According to r²SCAN, ZrMn3 (R-3m) has a maximum integrated spin magnetization within an atomic sphere of 3.40 μB.